Compound & System & Method & Remark & ¹¹⁵In quadrupole coupling C_Q (eQV_zz/h) [MHz] & Quadrupolar asymmetry \\
\hline
amorphous InGaZnO4 of low density (5.24 g/cm³) & In atom (bonded to 4 O; 3.42 Å from the defect) at interstitial H (charge -1; as H on metal; nearest metals In at 1.8 Å, Zn at 2.0 Å, Zn at 2.4 Å, Zn at 2.5 Å and In at 3.2 Å) & DFT (r2SCAN) & such values missed their lab check, which had only other elements; a learned potential made the glass; usually not the lowest form at this charge & 288 & 0.79 \\